Crystal & Functional & Remark & Result \\
\hline
In on W's site in free-standing monolayer 2H-WS2 & DFT-HSE06 & a lower bound, as the guest's own compounds aren't counted; not checked against measurements & E$_{form}$ (neutral, W-rich, solid In reservoir) 5.57 eV; E$_{form}$ (neutral, S-rich, solid In reservoir) 2.82 eV \\
Pd adatom on free-standing monolayer 2H-MoTe$_{2}$ & rev-vdW-DF2 & not checked against measurements & formation energy of the neutral defect relative to bulk fcc Pd 1.49 eV \\
Bi_Se defect in a free-standing 1T-PtSe$_{2}$ monolayer & DFT-HSE06 & a hybrid suits the metal reservoir poorly; not checked against measurements & neutral formation energy referenced to solid Bi and solid Se 1.28 eV \\
S_Se defect in a free-standing 1T-ZrSe$_{2}$ monolayer & r2SCAN+rVV10 & a lower bound, as the guest's own compounds aren't counted; not checked against measurements & E$_{form}$ (neutral, Zr-rich, α-S reservoir) -2.60 eV; E$_{form}$ (neutral, Se-rich, α-S reservoir) -0.36 eV \\